| crystal | symmetry | system | theory | remark | result |
|---|---|---|---|---|---|
| MgHgTe₂ | P4̄m2 | biaxial ε_∥ = +0.5%, (001) plane | PET-OMat-S+D3(BJ) (machine-learned potential) | without LO-TO splitting | highest zone-center phonon 252 cm⁻¹ |
| InAl₄P₅ | Cm | - | hybrid DFT (HSE06) | - | longitudinal speed of sound in a polycrystal 7.146 km/s; transverse speed of sound in a polycrystal 4.027 km/s; elastic Debye temperature 480.2 K |